formula & space group & case & functional & remark & result \\
\hline
W & Im-3m & Co on W's site at the 1/2⟨111⟩ 71° mixed dislocation, Burgers vector 1/2⟨111⟩, line along ⟨111⟩, glide plane (110), one defect per 8.2 Å of line & PBEsol & - & distance from Co to its nearest atom (in the bulk) 2.72 Å; Löwdin charge of Co (in the bulk) 0.51 e; Hirshfeld moment of Co (in the bulk) 1.48 μB \\
SiF2CH3(a) → CH3(a) + SiF2(a) at the Si-terminated TaSi2(10-12) surface & - & - & harmonic transition-state theory on RPBE//rev-vdW-DF2 & - & log10 of the forward rate constant in s⁻¹ (200 °C) 4.1; log10 of the forward rate constant in s⁻¹ (300 °C) 5.5; log10 of the forward rate constant in s⁻¹ (400 °C) 6.5; log10 of the backward rate constant in s⁻¹ (300 °C, per site at unit coverages) 8.5 \\
BH* → B* + H* on Ir(211) & - & - & optB88-vdW//rev-vdW-DF2 & the same calculation in rev-vdW-DF2 missed its lab check; the saddle is mainly another motion than the bond's breaking & activation barrier from the adsorbed reactant 0.28 eV \\
tungsten nitride W2N & #141 & Si randomly substituted for W, 6.2 per 100 lattice sites, or 9% of the W sites & PBEsol & many defects may have changed form on relaxing & density 16.5 g/cm³; volume change from the perfect crystal with as many sites (uncertain by 0.5 points or more) -0.4 % \\
beta-Si3N4 & P63/m & Os on Si's site, net spin 1 μB at charge +1 and 0 μB at charge 0 & DD-r2SCAN & from an extrapolated curve; such barriers missed their lab check, and real ones can be far lower & classical capture barrier from the configuration-coordinate curves (hole capture at charge 0) 0.71 eV \\
GeSi3 & P-4m2 & Pt on Ge's site, an ordered alloy, in the growth that favours it most, with chemical potentials relative to the elements of -1.38 eV for Pt and 0 eV for Ge & r2SCAN with HSE06 band edges & the defect may not keep this charge in a larger cell; not checked against measurements & formation energy with Fermi level at valence band top (charge -2) 3.71 eV \\
MoSi2(110) surface step SiH2(a) → SiH(a) + H(a) (tetragonal phase, Mo/Si-terminated) & - & - & harmonic transition-state theory on RPBE//rev-vdW-DF2 & only an estimate, as no saddle converged & log10 of the forward rate constant in s⁻¹ (200 °C) 12.2; log10 of the forward rate constant in s⁻¹ (300 °C) 12.4; log10 of the forward rate constant in s⁻¹ (400 °C) 12.5; log10 of the backward rate constant in s⁻¹ (300 °C, per site at unit coverages) 12.3 \\
SiF2 on a clean silicon (100) surface, p(2×2) reconstruction with asymmetric (buckled) dimers & - & coverage 0.85 per nm², intact & r2SCAN+rVV10 & - & deformation energy of the surface 0.92 eV; deformation energy of the adsorbate 0.02 eV; interaction energy of the deformed adsorbate and surface -3.40 eV; nonlocal dispersion term of the adsorption energy -0.17 eV; zero-point energy change on adsorption 0.06 eV; highest harmonic wavenumber of the adsorbate 908 cm-1 \\
monoclinic ZrO2(-111) with a bridging hydroxyl coverage of 4.5 OH/nm² & - & reaction O-H* + HfCl4 → O-HfCl3* + HCl (first ligand exchange), 1.33 nm² cell & transition-state theory on r2SCAN+rVV10 & this method missed its lab check on barriers; a more strongly bound state lies off this path; the products lie above the transition state & log10 of the rate constant of crossing the barrier in s⁻¹ (from the adsorbed state, 100 °C) 0.5; log10 of the rate constant of crossing the barrier in s⁻¹ (from the adsorbed state, 200 °C) 3.0; log10 of the rate constant of crossing the barrier in s⁻¹ (from the adsorbed state, 300 °C) 4.6; log10 of the rate constant of crossing the barrier in s⁻¹ (from the adsorbed state, 400 °C) 5.7 \\
an isolated pair of neutral Zr and Xe atoms & - & lowest electronic state found, relative to the separate atoms & scalar-relativistic PBE0 & not checked against measurements & interaction energy (2.4 Å apart) 1.507 eV; interaction energy (2.6 Å apart) 0.562 eV; interaction energy (2.8 Å apart) 0.154 eV; interaction energy (3 Å apart) -0.002 eV; interaction energy (3.25 Å apart) -0.055 eV \\
amorphous In-Ga-Zn oxide (In:Ga:Zn = 1:3:6) & - & O atom (bonded to 2 In and 2 Zn; 3.88 Å from the defect) at an O vacancy holding one H (charge +1; as H on metal; the missing O was bonded to 1 In and 2 Zn; nearest metals Zn at 1.9 Å, In at 2.1 Å, Zn at 2.4 Å, Zn at 3.0 Å and Zn at 3.0 Å) & r2SCAN & not checked against measurements; a learned potential made the glass; without the cell's charged background, about 0.2 eV higher per unit of positive charge; with the core hole its sign may differ & initial-state O 1s binding-energy shift (relative to its element's mean in the defect-free film) -0.03 eV; initial-state O 1s binding-energy shift (relative to the same atom without the defect) 0.04 eV \\
gas-phase dissociative ionization e⁻ + GaMe(iBu) → Ga(iBu) + CH3⁺ + 2 e⁻ & - & - & CCSD(T)//ωB97X-D3(BJ) & not checked against measurements & thermochemical threshold energy at 0 K 11.25 eV \\
a-In–Ga–Zn–O with cation ratio In:Ga:Zn = 2:2:1 & - & O atom (bonded to 2 In and 2 Ga; to 1 In and 2 Ga without the defect; 3.87 Å from the defect) at interstitial H (charge +1; as a hydroxyl; nearest metals Zn at 2.4 Å, In at 2.6 Å, In at 2.7 Å, Zn at 2.8 Å and Ga at 2.9 Å) & LAK on r2SCAN geometries & such values missed their lab check; a learned potential made the glass & quadrupole coupling C_Q of ¹⁷O -4.13 MHz \\
gaseous Mn2(CO)10⁻ & - & doublet, anion of: dimanganese decacarbonyl & ωB97X-D3(BJ) & - & Hirshfeld charge on each Mn atom -0.10 e; least positive Hirshfeld charge on one carbonyl ligand -0.13 e; most positive Hirshfeld charge on one carbonyl ligand -0.07 e; Hirshfeld spin population on each Mn atom 0.39; lowest Hirshfeld spin population on one carbonyl ligand 0.00; highest Hirshfeld spin population on one carbonyl ligand 0.03 \\
polar orthorhombic (Pca21) HfO2 with Ba on 3.12% of the cation sites and compensating vacancies on 1.56% of the O sites & - & (111) film at +1% biaxial strain, one quasi-random Hf31BaO63 cell, lowest unconstrained path found for polarization reversal in 32 formula units & r2SCAN & not checked against measurements & switching barrier 57.8 meV per formula unit \\
Pca2_1 Hf0.5Zr0.5O2 (011) slab in vacuum (8 cation layers) & - & polar axis c, Hf and Zr in alternate planes, 1×2 cell, with 3 × (OH⁻ added on the positive face and H⁺ added on the negative face) per 75 Å² cell & r2SCAN on r2SCAN+rVV10 geometries & not checked against measurements; it may have no barrier to the lower form; sensitive to the arrangement of H; only metastable & vacuum level at the polarization's positive face minus that at its negative face 0.07 eV \\